InGaNAs (R3m, No. 160) / PBEsol / formation energy: -0.10 eV per atom
NbW2MoS8 (P-6m2, No. 187) / PBE+D3(BJ) / formation energy: -1.01 eV per atom
NbMoTe4, 2D form / r2SCAN (remark: doubtful: it includes the strain energy of another functional's geometry) / formation energy: -0.38 eV per atom
In2NI (P-6m2, No. 187) / r²SCAN+rVV10 / formation energy: 0.03 eV per atom
PbSiGe2 (P-4m2, No. 115) / LDA / formation energy: 0.18 eV per atom
BiVSe4 (Cmcm, No. 63) / PBEsol / formation energy: -0.29 eV per atom
BaAlSi (P-6m2, No. 187) / PBEsol / formation energy: -0.42 eV per atom
Zn6Te5Se (P31m, No. 157) / PBEsol / formation energy: -0.43 eV per atom
HfSi4C5 (I-4, No. 82) / MACE-MPA-0 (machine-learned potential) / formation energy: -0.09 eV per atom
cristobalite-type germanium dioxide (P4_12_12, No. 92) / PBE / formation energy: -1.61 eV per atom [experimental value: GeO2 (phase not stated): formation enthalpy -560.8 kJ/mol]
BiTe3 (R3m) / PET-OMat-S (machine-learned potential) / formation energy: 0.06 eV per atom
aluminum tantalate (I-4m2, No. 119) / r2SCAN (remark: doubtful: it includes the strain energy of another functional's geometry) / formation energy: -3.11 eV per atom
SnGeC14 (P-4m2, No. 115) / LDA / formation energy: 0.97 eV per atom
Zr2Si3C3Sn2 (R3m, No. 160) / PET-OMat-S (machine-learned potential) / formation energy: 0.22 eV per atom
Sr2PdHgO4 (P4/mmm, No. 123) / PBEsol / formation energy: -1.56 eV per atom
Ca3Ag3AsP2 (P-62c, No. 190) / PBEsol / formation energy: -0.81 eV per atom
GeV3C3Sn (Pmm2, No. 25) / rSCAN / formation energy: 0.40 eV per atom
K5AuSb2 (R-3m, No. 166) / r2SCAN (remark: doubtful: it includes the strain energy of another functional's geometry) / formation energy: -0.60 eV per atom
TiTaNbMo3 (Cmm2, No. 35) / r2SCAN / formation energy: -0.08 eV per atom
Ga2InAsSb2 (P3m1, No. 156) / AM05 (remark: doubtful: it includes the strain energy of another functional's geometry) / formation energy: -0.12 eV per atom
CdHg5Se6 (C2, No. 5) / LDA (remark: doubtful: it relaxed to a cell whose proportions differ from the given one's by over 8%) / formation energy: -0.30 eV per atom
Mg3Al2S6 (R3, No. 146) / SevenNet-l3i5 (machine-learned potential) / formation energy: -1.25 eV per atom
ZrVN2 (Pmm2, No. 25) / PBEsol (remark: doubtful: it includes the strain energy of another functional's geometry) / formation energy: -1.29 eV per atom
cadmium chloride (P-4m2, No. 115) / PBEsol+D3(BJ) (remark: doubtful: it includes the strain energy of another functional's geometry) / formation energy: -1.08 eV per atom [experimental value: CdCl2 (R-3m): formation enthalpy -389 kJ/mol (298 K)]
ZnCo3C (Pm-3m) / LDA / formation energy: -0.08 eV per atom
halite (sodium chloride) / r2SCAN / formation energy: -2.09 eV per atom [experimental value: formation enthalpy -411.15 kJ/mol, or -2.1306 eV/atom (298.15 K)]
lanthanum vanadite (Imma, No. 74) / PBEsol / formation energy: -2.97 eV per atom
Hf8Al2C3N3 (P3m1, No. 156) / PET-OMat-S (machine-learned potential) / formation energy: -1.19 eV per atom
Ti2CTe2 (I4/mmm, No. 139) / LDA / formation energy: -0.47 eV per atom
La2ScAlO6 (P4/mmm) / PBE / formation energy: -3.27 eV per atom
Ga2TeSe (P3m1), P3m1 order with 33% unlike pairs / PBE+D3(BJ) / formation energy: -0.42 eV per atom
Ni3Au2Cd3 (Pmmm, No. 47) / SevenNet-l3i5 (machine-learned potential) / formation energy: 0.00 eV per atom